Computed values

La2CO5 (space group Cmcm), temperature: 300
functional: Boltzmann equation in PET-MAD, on a structure that the potential relaxed and DFT didn't
share of the lattice thermal conductivity that is tunnelling between modes at 300 K by the Boltzmann equation in a learned potential: 8.96 %
share of the heat-carrying phonons' scattering that is by four-phonon collisions at 300 K by the Boltzmann equation in a learned potential: 16.4 %
free path beyond which half of the heat is carried at 300 K by the Boltzmann equation in a learned potential: 18.5 nm
lattice thermal conductivity along a at 300 K by the Boltzmann equation in a learned potential: 3.11 W/(m K)
lattice thermal conductivity along b at 300 K by the Boltzmann equation in a learned potential: 3.22 W/(m K)
lattice thermal conductivity along c at 300 K by the Boltzmann equation in a learned potential: 3.74 W/(m K)

Ag2ZnSnTe4 (space group I-4), temperature: 300
functional: Boltzmann equation in PET-MAD, on a structure that the potential relaxed and DFT didn't
share of the lattice thermal conductivity that is tunnelling between modes at 300 K by the Boltzmann equation in a learned potential: 4.09 %
share of the heat-carrying phonons' scattering that is by four-phonon collisions at 300 K by the Boltzmann equation in a learned potential: 21.4 %
free path beyond which half of the heat is carried at 300 K by the Boltzmann equation in a learned potential: 85.5 nm
lattice thermal conductivity along a at 300 K by the Boltzmann equation in a learned potential: 1.86 W/(m K)
lattice thermal conductivity along b at 300 K by the Boltzmann equation in a learned potential: 1.86 W/(m K)
lattice thermal conductivity along c at 300 K by the Boltzmann equation in a learned potential: 1.91 W/(m K)

CuAuGa2Te4 (space group I-4, #82), temperature: 300
functional: Boltzmann equation in PET-OMat, on a structure that the potential relaxed and DFT didn't
share of the lattice thermal conductivity that is tunnelling between modes at 300 K by the Boltzmann equation in a learned potential: 7.07 %
share of the heat-carrying phonons' scattering that is by four-phonon collisions at 300 K by the Boltzmann equation in a learned potential: 22.2 %
free path beyond which half of the heat is carried at 300 K by the Boltzmann equation in a learned potential: 33.4 nm
lattice thermal conductivity along a at 300 K by the Boltzmann equation in a learned potential: 1.28 W/(m K)
lattice thermal conductivity along b at 300 K by the Boltzmann equation in a learned potential: 1.28 W/(m K)
lattice thermal conductivity along c at 300 K by the Boltzmann equation in a learned potential: 1.18 W/(m K)

Na2TaNbO4 (space group P-6m2, #187), temperature: 300
functional: Boltzmann equation in PET-MAD, on a structure that the potential relaxed and DFT didn't
share of the lattice thermal conductivity that is tunnelling between modes at 300 K by the Boltzmann equation in a learned potential: 0.00 %
share of the heat-carrying phonons' scattering that is by four-phonon collisions at 300 K by the Boltzmann equation in a learned potential: 8.0 %
free path beyond which half of the heat is carried at 300 K by the Boltzmann equation in a learned potential: 48.8 nm
lattice thermal conductivity along a at 300 K by the Boltzmann equation in a learned potential: 42.47 W/(m K)
lattice thermal conductivity along b at 300 K by the Boltzmann equation in a learned potential: 42.47 W/(m K)
lattice thermal conductivity along c at 300 K by the Boltzmann equation in a learned potential: 4.98 W/(m K)

Ba2Bi2O7 (space group Imma, #74), temperature: 300
functional: Boltzmann equation in PET-MAD, on a structure that the potential relaxed and DFT didn't
share of the lattice thermal conductivity that is tunnelling between modes at 300 K by the Boltzmann equation in a learned potential: 12.97 %
share of the heat-carrying phonons' scattering that is by four-phonon collisions at 300 K by the Boltzmann equation in a learned potential: 6.6 %
free path beyond which half of the heat is carried at 300 K by the Boltzmann equation in a learned potential: 40.6 nm
lattice thermal conductivity along a at 300 K by the Boltzmann equation in a learned potential: 3.53 W/(m K)
lattice thermal conductivity along b at 300 K by the Boltzmann equation in a learned potential: 3.48 W/(m K)
lattice thermal conductivity along c at 300 K by the Boltzmann equation in a learned potential: 2.58 W/(m K)

Mg2ZnO3 (space group Immm), temperature: 300
functional: Boltzmann equation in PET-MAD, on a structure that the potential relaxed and DFT didn't
share of the lattice thermal conductivity that is tunnelling between modes at 300 K by the Boltzmann equation in a learned potential: 4.22 %
share of the heat-carrying phonons' scattering that is by four-phonon collisions at 300 K by the Boltzmann equation in a learned potential: 8.1 %
free path beyond which half of the heat is carried at 300 K by the Boltzmann equation in a learned potential: 62.4 nm
lattice thermal conductivity along a at 300 K by the Boltzmann equation in a learned potential: 15.80 W/(m K)
lattice thermal conductivity along b at 300 K by the Boltzmann equation in a learned potential: 13.81 W/(m K)
lattice thermal conductivity along c at 300 K by the Boltzmann equation in a learned potential: 14.35 W/(m K)

Hf7TeO16 (space group P1, #1), temperature: 300
functional: Boltzmann equation in PET-MAD, on a structure that the potential relaxed and DFT didn't
share of the lattice thermal conductivity that is tunnelling between modes at 300 K by the Boltzmann equation in a learned potential: 8.12 %
share of the heat-carrying phonons' scattering that is by four-phonon collisions at 300 K by the Boltzmann equation in a learned potential: 2.9 %
free path beyond which half of the heat is carried at 300 K by the Boltzmann equation in a learned potential: 38.6 nm
lattice thermal conductivity along a at 300 K by the Boltzmann equation in a learned potential: 7.84 W/(m K)
lattice thermal conductivity along b at 300 K by the Boltzmann equation in a learned potential: 8.41 W/(m K)
lattice thermal conductivity along c at 300 K by the Boltzmann equation in a learned potential: 5.24 W/(m K)

Y4Pt4O13 (space group Imm2, #44), temperature: 300, grain: 50
functional: Boltzmann equation in PET-MAD, on a structure that the potential relaxed and DFT didn't
share of the lattice thermal conductivity that is tunnelling between modes at 300 K by the Boltzmann equation in a learned potential: 4.02 %
share of the heat-carrying phonons' scattering that is by four-phonon collisions at 300 K by the Boltzmann equation in a learned potential: 7.3 %
free path beyond which half of the heat is carried at 300 K by the Boltzmann equation in a learned potential: 82.1 nm
lattice thermal conductivity along a at 300 K by the Boltzmann equation in a learned potential: 11.53 W/(m K)
lattice thermal conductivity along b at 300 K by the Boltzmann equation in a learned potential: 8.86 W/(m K)
lattice thermal conductivity along c at 300 K by the Boltzmann equation in a learned potential: 9.00 W/(m K)